First-principles data

Q: What does optB86b-vdW give for an antiparallel bilayer of GaSe-type InS on SnSe2 in AbC CbbC stacking (anion positions in capital letters, lowest plane first, strained to remove the lattice mismatch) (remark: not checked against measurements; sensitive to the choice of valence shells)?
A: The energy relative to AbC AccA stacking is 83.02 meV per unit cell and the distance from the top atomic plane of the lower layer to the bottom atomic plane of the upper layer is 3.692 Å.